DFT (PBEsol) gives spinel Rh$_2$CuSe$_4$ (+1% equibiaxial strain in (110)) an energy relative to the unstrained cell of 1.110 meV/atom and a mean in-plane stress, positive in tension of 0.979 GPa. PBE+D3(BJ) gives Al$_4$TeSe$_2$S (space group P3m1, trigonal) (+1.5% equibiaxial strain in (0001)) an energy relative to the unstrained cell of 3.603 meV/atom and a mean in-plane stress, positive in tension of 1.536 GPa. MEAM (force field) predicts that fluorite-type PtAl2 (space group Fm-3m) (+2% biaxial strain in the (001) plane) has an energy relative to the unstrained cell of -3.971 meV/atom and a mean in-plane stress, positive in tension of -0.596 GPa. PBE+D3(BJ) gives GaS (space group R-3m, rhombohedral) (under uniaxial strain of -2% in the [1-100] direction) an energy relative to the unstrained cell of 2.824 meV/atom and a uniaxial stress, positive in tension of -1.957 GPa. bond-order (force field) predicts that Cd$_3$Se$_2$Te (space group Cmc2$_1$, orthorhombic) (-1% equibiaxial strain in (010)) has an energy relative to the unstrained cell of 1.467 meV/atom and a mean in-plane stress, positive in tension of -0.760 GPa. PET-OMat-S (machine-learned potential) gives Zn$_2$SSe (space group P3m1, trigonal) (+2% biaxial strain parallel to (0001), zero out-of-plane strain) an energy relative to the unstrained cell of 7.798 meV/atom and a mean in-plane stress, positive in tension of 2.712 GPa. PET-OMAD-S (machine-learned potential) predicts that tetragonal TiBaO$_3$ (space group P4mm, tetragonal) (-2.4% equibiaxial strain in (110)) has an energy relative to the unstrained cell of 13.15 meV/atom and a mean in-plane stress, positive in tension of -7.199 GPa. DFT-LDA predicts that ZrHf$_3$O$_8$ (space group Amm2, orthorhombic) (uniaxial strain ∥ [010]: -2.4%, transverse dimensions constant) (remark: doubtful: it includes the strain energy of another functional's geometry) has an energy relative to the unstrained cell of 1.645 meV/atom. r2SCAN meta-GGA predicts that SiGe (space group Ama2, orthorhombic) (under uniaxial strain of +0.8% in the [100] direction) has an energy relative to the unstrained cell of 0.616 meV/atom and a uniaxial stress, positive in tension of 1.244 GPa. PET-MAD-S 1.6 (machine-learned potential) gives NbTiHfN$_3$ (space group P3m1, trigonal) (-2.4% biaxial strain parallel to (0001), zero out-of-plane strain) an energy relative to the unstrained cell of 20.47 meV/atom and a mean in-plane stress, positive in tension of -13.74 GPa. DFT (PBEsol) gives Zn$_3$Mg$_2$O$_5$ (space group R3m, rhombohedral) (-1% equibiaxial strain in (10-10)) an energy relative to the unstrained cell of 1.512 meV/atom and a mean in-plane stress, positive in tension of -1.887 GPa. r2SCAN meta-GGA gives TaLaBa$_2$O$_6$ (space group R-3, rhombohedral) (+1.5% equibiaxial strain in (0001)) an energy relative to the unstrained cell of 5.203 meV/atom and a mean in-plane stress, positive in tension of 3.374 GPa. CHGNet 0.3.0+D3(BJ) (machine-learned potential) predicts that Sr$_2$NCl (space group R-3m, rhombohedral) (-2% equibiaxial strain in (0001)) has an energy relative to the unstrained cell of 4.588 meV/atom and a mean in-plane stress, positive in tension of -1.675 GPa. r2SCAN meta-GGA gives Na4TiP2O9 (space group Cmme) (+2% uniaxial strain along [001]) an energy relative to the unstrained cell of 1.343 meV/atom and a uniaxial stress, positive in tension of 1.677 GPa. PET-OMat-S (machine-learned potential) predicts that MnLi$_2$N$_2$ (space group P-3m1, trigonal) (under uniaxial strain of -1.5% in the [1-100] direction) has an energy relative to the unstrained cell of 1.993 meV/atom and a uniaxial stress, positive in tension of -5.085 GPa. PET-OMat-S (machine-learned potential) gives rhombohedral LaAlO3 (space group R-3c) (+1.6% biaxial strain in the (0001) plane, other dimensions held) an energy relative to the unstrained cell of 7.747 meV/atom and a mean in-plane stress, positive in tension of 6.717 GPa. PET-OMat-S (machine-learned potential) gives Ga$_6$NbTa (space group P4/mmm, tetragonal) (+3% biaxial strain parallel to (001), zero out-of-plane strain) an energy relative to the unstrained cell of 26.47 meV/atom and a mean in-plane stress, positive in tension of 8.090 GPa. PET-OMat-S (machine-learned potential) gives Cu$_5$Ni$_4$Co (space group P-6m2, hexagonal) (+3% biaxial strain parallel to (0001), zero out-of-plane strain) an energy relative to the unstrained cell of 24.35 meV/atom and a mean in-plane stress, positive in tension of 10.78 GPa. GFN1-xTB (tight binding) predicts that Ni$_2$Co$_3$Si$_{10}$ (space group C2/m, monoclinic) (shear strain of +6.75% between the [100] and [010] directions) has an energy relative to the unstrained cell of 4.215 meV/atom and a shear stress of 1.569 GPa. GFN1-xTB (tight binding) predicts that Ti$_2$ZrHfSe$_8$ (space group C222, orthorhombic) (-1.5% equibiaxial strain in (010)) has an energy relative to the unstrained cell of 5.400 meV/atom and a mean in-plane stress, positive in tension of -2.272 GPa. DFT (PBEsol) predicts that SrHF (space group F-43m, cubic) (-1.5% equibiaxial strain in (001)) has an energy relative to the unstrained cell of 2.844 meV/atom and a mean in-plane stress, positive in tension of -1.671 GPa. PBE+D3(BJ) gives SnSiO$_4$ (space group Cmmm, orthorhombic) (-2% equibiaxial strain in (001)) an energy relative to the unstrained cell of 10.49 meV/atom and a mean in-plane stress, positive in tension of -8.513 GPa. PET-OMAD-S (machine-learned potential) gives GaAlAs2 (space group P-4m2) (-4.5% biaxial strain in the (001) plane) an energy relative to the unstrained cell of 30.99 meV/atom and a mean in-plane stress, positive in tension of -5.125 GPa. GFN1-xTB (tight binding) predicts that MoW$_7$ (space group C2/m, monoclinic) (under uniaxial strain of -1.6% in the [010] direction) has an energy relative to the unstrained cell of 5.039 meV/atom and a uniaxial stress, positive in tension of -5.548 GPa.